According to LDA, the (010) surface of InAl4As2Sb3 [Cm] (4.3 Å film) (remark: doubtful: it includes the strain energy of another functional's geometry) has a surface formation energy of 0.59 J m⁻². At the r²SCAN level, Sc2Zn3Si [Fmmm] shows a unit-cell parameter a of 6.517 Å, a b lattice parameter of 8.447 Å and a c-axis lattice parameter of 14.61 Å.